## KCu2VSe4 [Ama2]
r²SCANh results
net spin moment: 0.00 Bohr magnetons per atom

## SrNb8O14 [Pbam]
r2SCAN results
net spin moment: 0.00 Bohr magnetons per atom

## CrCo4 [I4/m]
r2SCAN results
net spin moment: 0.88 Bohr magnetons per atom

## Li2Ca [Fd-3m]
r2SCAN results
net spin moment: 0.00 Bohr magnetons per atom

## LuCo3NiB [Cmmm]
r²SCAN+rVV10 results
net spin moment: 0.00 Bohr magnetons per atom

## Ho3Al5O12 [Ia-3d]
HSE06 results
remark: 4f moments left out
net spin moment: 0.00 Bohr magnetons per atom

## In5SnSb3Te [P1]
HSE06 results
net spin moment: 0.00 Bohr magnetons per atom

## ScInN2 [Pmc21]
r2SCAN results
net spin moment: 0.00 Bohr magnetons per atom

## LiTlCdSe3 [Cm]
r²SCAN+rVV10 results
net spin moment: 0.00 Bohr magnetons per atom

## La9Bi5O5 [P4/n]
r²SCAN+rVV10 results
net spin moment: 0.00 Bohr magnetons per atom

## AgCuHgSiSe4 [I-4]
HSEsol results
net spin moment: 0.00 Bohr magnetons per atom

## BaZn3Sn [I4mm]
r2SCAN results
net spin moment: 0.00 Bohr magnetons per atom

## Cs2ZrAs2O8 [Pnma]
r2SCAN results
net spin moment: 0.00 Bohr magnetons per atom

## Sc4SeS3 [Cmmm]
r2SCAN results
net spin moment: 0.00 Bohr magnetons per atom

## K2Dy4Cu4S9 [C2/m]
r²SCAN+rVV10 results
remark: 4f moments left out
net spin moment: 0.00 Bohr magnetons per atom

## Ba2Bi2O5 [P21/c]
HSE06 results
net spin moment: 0.00 Bohr magnetons per atom

## InSiSe3 [R-3]
r²SCAN+rVV10 results
net spin moment: 0.00 Bohr magnetons per atom

## SrNdNi2Ge4 [Amm2]
r2SCAN results
remark: 4f moments left out
net spin moment: 0.00 Bohr magnetons per atom

## In8Tc(PF6)7F6 [P-1]
HSEsol results
remark: the magnetic order is undecided
net spin moment: 0.03 Bohr magnetons per atom

## MgRhZn2 [Fm-3m]
r2SCAN results
net spin moment: 0.00 Bohr magnetons per atom

## As3Se4 [R-3m]
r²SCAN+D4 results
net spin moment: 0.00 Bohr magnetons per atom

## InNbO3 [I41md]
r2SCAN results
net spin moment: 0.00 Bohr magnetons per atom

## TiCoRuAl [F-43m]
r2SCAN results
net spin moment: 0.00 Bohr magnetons per atom

## ordered Mg0.75Hg0.25S [I-42m]
HSE06 results
net spin moment: 0.00 Bohr magnetons per atom